Calculated properties

the reaction H2O2* → OOH* + H* on Ir(111) precovered with 1.9 (Cp) per nm² (1.61 nm² cell) was studied in RPBE//rev-vdW-DF2 (remark: not checked against measurements; an adsorbed state may be short-lived; the layer has a lower arrangement that the search missed), where its reaction energy relative to isolated adsorbed species, without coadsorbate interactions equals -0.26 eV. the surface reaction HCOOH_ads → HCOO_ads + H_ads on Rh(111) with 3.0 × 10¹⁴ cm⁻² of preadsorbed CH2CHCH2 (supercell area of 1.01 nm²) was studied in optB88-vdW//rev-vdW-DF2 (remark: not checked against measurements), where its reaction energy relative to isolated adsorbed species, without coadsorbate interactions equals -0.77 eV. Within optB88-vdW//rev-vdW-DF2, the reaction H2O* + I* → HI* + OH* on Mo(110) precovered with 6.2 I per nm² (1.12 nm² cell) (remark: not checked against measurements) is found to have a reaction energy relative to isolated adsorbed species, without coadsorbate interactions of 0.98 eV. the reaction Zr(CH3CH(CH2)CH3)CpCl2* → Zr(CH3C(CH2)CH3)CpCl2* + H* on Al-terminated D023-ZrAl3(110) was studied in r²SCAN+rVV10//rev-vdW-DF2 (remark: this method puts whole depositions too far uphill; a bond is so stretched that an adsorbate may be little more than its pieces), where its reaction energy relative to isolated adsorbed species, without coadsorbate interactions equals 0.20 eV. Within HSE06-D3(BJ)//r²SCAN+rVV10, the reaction CH3(g) + H* → CH4(g) (abstraction by a radical) at a surface Ge atom on hydrogen-covered germanium (111) surface (1.25 nm² supercell) (remark: not checked against measurements; its electronic state is in doubt) is found to have a reaction energy excluding product desorption (separated reactants to adsorbed products) of -1.74 eV and a desorption energy of the gaseous product of 0.13 eV. the reaction Ru(dmbd)(CO)3* → Ru(CH3C(CH)C(CH2)CH3)(CO)3* + H* on Al/Ru-terminated RuAl(110) (dmbd: 2,3-dimethylbutadiene) was studied in r²SCAN+rVV10//rev-vdW-DF2 (remark: this method puts whole depositions too far uphill; the slab's lower magnetic state isn't used), where its reaction energy relative to isolated adsorbed species, without coadsorbate interactions equals -1.13 eV. Within HSE06-D3(BJ)//r²SCAN+rVV10, the reaction La-O-H* + SiH(NMe2)3 → La-O-SiH(NMe2)2* + HNMe2 (next cycle's ligand exchange; following O-H* + LaCp3 → O-La(C5H5)2* + CpH and then O-La(C5H5)2* + H2O → O-La(C5H5)(OH)* + CpH and then O-La(C5H5)(OH)* + H2O → O-La(OH)2* + CpH; the grafted La is bonded to two O and two OH of the surface) on α-cristobalite SiO2(101) at a hydroxyl coverage of 4.9 nm⁻² (one OH per silanol Si) (cell area 1.63 nm²) (remark: not checked against measurements; the by-product is still bonded; the reference surface relaxed to a lower form; the starting fragment isn't quite the equation's) is found to have an energy change on going from infinitely separated reactants to surface-bound products, before any desorb of -1.54 eV and a desorption energy of the gas-phase product of 0.58 eV. Within r²SCAN+rVV10//rev-vdW-DF2, the reaction CH3C(CH2)O* → CH3C(CH)O* + H* on Pt(111) (remark: not checked against measurements) is found to have a reaction energy relative to isolated adsorbed species, without coadsorbate interactions of -0.30 eV.